r2SCAN+rVV10 gives Bi₃SbS₆ [Cmc2₁, orthorhombic] (remark: has imaginary modes) a minimum phonon frequency (negative if imaginary) of -41 cm⁻¹, a maximum phonon wavenumber of 330 cm⁻¹ and a frequency of the highest longitudinal optical (LO) mode at the Γ point of 328 cm⁻¹. In experiments on Ga2S3 (γ, F-43m), the zone-centre LO phonon is 10.8 THz (298 K, infrared reflectivity). DFT-r2SCAN gives hexagonal Ga2S3 [P61] a frequency of the strongest IR mode of 323 cm⁻¹, an intensity of the strongest IR band of 406 km/mol, a total integrated IR intensity of 1607 km/mol and a maximum polar-mode LO frequency ωLO of 427 cm⁻¹.